Simulation summary

compound, space group, method, remark, top zone-centre optical mode [cm⁻¹]
BaLaNO, R3m, MACE-MPA-0 (machine-learned potential), without LO-TO splitting, 413
IrPdSi2, Pmc21, GGA-PBEsol, without LO-TO splitting, 428